compound  symmetry  system  functional  remark  result
beta-Si<sub>3</sub>N<sub>4</sub>  P6<sub>3</sub>/m  Ag substituting for Si, spin state with total moment 3 μB for defect charge 0 and 2 μB for defect charge -1  DD-r2SCAN  such values missed their lab check  ΔE<sub>rel</sub> at q = 0, initial geometry q = -1 0.63 eV; dimensionless Huang–Rhys coupling constant S for the defect relaxing in charge state 0 from its charge -1 geometry 8.4; effective vibrational energy ħΩ of the charge 0 state along the 0/-1 configuration coordinate 62 meV; ΔE<sub>rel</sub> at q = -1, initial geometry q = 0 0.73 eV; dimensionless Huang–Rhys coupling constant S for the defect relaxing in charge state -1 from its charge 0 geometry 9.0; effective vibrational energy ħΩ of the charge -1 state along the 0/-1 configuration coordinate 70 meV
the reaction Ru(acac)2(CO)2* + H* → Ru(acac)(CO)2* + Hacac* on Ru(0001)  -  Hacac: acetylacetone (enol), acac: acetylacetonate  harmonic transition-state theory on RPBE//rev-vdW-DF2  a lower path, on which other bonds change too, may exist; only an estimate, as no saddle converged  log10 of the forward reaction rate per site in s⁻¹ at unit coverages and 200 °C 4.5; log10 of the forward reaction rate per site in s⁻¹ at unit coverages and 300 °C 6.3; log10 of the forward reaction rate per site in s⁻¹ at unit coverages and 400 °C 7.5; log10 of the backward rate constant in site⁻¹ s⁻¹ at 300 °C and unit coverages 4.6
NH<sub>3</sub>* → NH<sub>2</sub>* + H* on Cp-precovered Mo(110) (2.3 Cp/nm²)  -  slab cell with a surface area of 1.75 nm²  optB88-vdW//rev-vdW-DF2  the same calculation in rev-vdW-DF2 missed its lab check on clean surfaces' barriers; the clean surface's cell may differ in width  transition-state energy relative to that on the clean surface, both referenced to the gas phase 0.12 eV
AlRu  Pm-3m  Re substituting for Ru  RPBE  it's magnetic in only some functionals  Re defect site moment along the supercell's total magnetic moment 0.00 μB
wurtzite ZnO  P63mc  Ni on Zn's site, charge +1, spin 3/2, about C3v symmetry, nucleus: Zn with 4 O at 1.95 to 2.04 Å, 3.22 Å from the atom with the most spin, mean of 3 alike  hybrid DFT (HSE06)  the isotropic part lacks core polarization  ⁶⁷Zn A-tensor principal value closest to zero -0.46 MHz; middle ⁶⁷Zn A-tensor principal value (ordered by magnitude) -0.94 MHz; largest-magnitude principal value of the ⁶⁷Zn hyperfine tensor -1.17 MHz
the gas-phase ion-pair formation e⁻ + AlMe2(NiPr2) → AlMe2⁻ + NiPr2⁺ (rearranged) + e⁻  -  -  B2GP-PLYP-D3(BJ)//ωB97X-D3(BJ)  not checked against measurements  0 K thermochemical threshold energy 8.24 eV
amorphous InGaZnO4 (cooled at 270 K/ps)  -  O atom (bonded to 2 In and 2 Zn; 3.71 Å from the defect) at interstitial H (charge -1; as a hydroxyl; nearest metals Ga at 2.4 Å, In at 2.5 Å, Zn at 2.6 Å, In at 2.7 Å and Zn at 2.7 Å)  HSE06 on r2SCAN geometries  such values missed their lab check; a learned potential made the glass; it may ionize in a larger cell; metals trap two of the electrons, and in HSE06 such forms are almost never as stable as charge +1; includes a lasting rearrangement of the glass  ¹⁷O quadrupole coupling C_Q (eQV_zz/h) -3.22 MHz
Sc-doped tetragonal (P42/nmc) Hf<sub>0.5</sub>Zr<sub>0.5</sub>O<sub>2</sub> with Sc on 18.8% of cation sites and compensating vacancies on 4.69% of O sites  -  0 GPa, Hf<sub>13</sub>Zr<sub>13</sub>Sc<sub>6</sub>O<sub>61</sub> quasirandom supercell, single configuration  hybrid DFT (HSE06)  not checked against measurements; the tetragonal cell is distorted, and is tetragonal only on average; nearer to cubic than to tetragonal  computed E<sub>gap</sub> (counting any defect levels) 5.64 eV
OH-terminated amorphous HfO<sub>2</sub> (6.7 OH nm⁻²)  -  reaction O-[C3H9Si]* + Hf(NMe2)4 → O-Hf(NMe2)3* + [C3H9Si]NMe2 (Hf(NMe2)4 = tetrakis(dimethylamido)hafnium) at a full inhibitor layer of chlorotrimethylsilane (bound by SiMe3Cl + H* → SiC3H9* + HCl; 2.5 per nm²), in-plane cell area 1.19 nm²  rev-vdW-DF2//r2SCAN+rVV10  not checked against measurements; an unconfirmed saddle; one patch of a glass that a learned potential made; other bonds change too  apparent barrier (transition state vs. separated reactants) 1.06 eV; activation barrier from the adsorbed state 1.80 eV
H atom transfer from adsorbed Si<sub>2</sub>H<sub>6</sub> to the Si-terminated C54-TiSi<sub>2</sub>(111) surface, leaving SiH<sub>3</sub>SiH<sub>2</sub>*  -  -  r2SCAN+rVV10//rev-vdW-DF2  the same calculation in rev-vdW-DF2 missed its lab check  intrinsic activation energy of the surface step, from the adsorbed reactant 0.05 eV; E<sub>TS</sub> relative to the gas-phase reactant -0.56 eV
bare Cu(111) surface  -  ordered monolayer of the carboxylic acid C12H22O2 (R-COOH → RCOO* + ½ H2, R = undec-10-enyl), 5.21 molecules/nm², 2 per cell  r2SCAN+rVV10 on rev-vdW-DF2 geometries  not checked against measurements  SAM formation energy per molecule vs the unfunctionalized surface and gas-phase precursor (negative if exothermic) -1.66 eV; WF of the uncoated surface 4.95 eV
OH-terminated amorphous SiO<sub>2</sub> (4.1 OH nm⁻²)  -  reaction O-H* + HfCp(OMe)3 → O-Hf(OMe)3* + CpH (HfCp(OMe)3 = (cyclopentadienyl)trimethoxohafnium), in-plane cell area 1.45 nm²  rev-vdW-DF2//r2SCAN+rVV10  r2SCAN+rVV10 missed its lab check on barriers; one patch of a glass that a learned potential made; the reference surface relaxed to a lower form; the slab has a lower form  apparent barrier (transition state vs. separated reactants) -0.16 eV